First-principles data

rhombohedral Ni3 Sn2 Ti2 (No. 160) by DFT-r2SCAN => heat of formation -0.46 eV/atom
cubic Ir1 Ni1 Sc2 (No. 225) by DFT-r2SCAN => heat of formation -0.83 eV/atom